AgZnGaSe₃ (I-42d, No. 122); HSE06; calculated E_g 1.50 eV
Zr₅P₂Te₄ (R-3m, No. 166); r2SCAN+rVV10; magnetic moment 0.00 μB/atom
FeIrO₄ (Cmmm, No. 65); r2SCANh; atomic volume 10.5 Å³/atom
Sc₄GeS₃ (I4/mmm, No. 139); r2SCAN+rVV10; elastic shear modulus 68 GPa; tensile modulus 167 GPa